Computed values

transition-state theory on r2SCAN+rVV10 (no better than guessing on published processes) run on bare Ru(0001) vs. a-HfO₂ (6.7 OH/nm²), initial uptake of tetrakis(dimethylamido)hafnium after the inhibitor N,N-dimethylaniline (100 Pa; a full layer wherever it stays), precursor at 10 Pa (remark: this method missed its lab check on sticking probabilities; first steps on ideal surfaces, not a film's selectivity; one patch of a glass that a learned potential made; this approach missed its lab check on selectivity; uptake on Ru(0001) may be too high) finished: log10 of the ratio of the uptake rate on Ru(0001) to that on HfO₂ at 150 °C = -15.6, log10 of the ratio of the uptake rate on Ru(0001) to that on HfO₂ at 250 °C = -14.6, log10 of the ratio of the uptake rate on Ru(0001) to that on HfO₂ at 350 °C = -13.9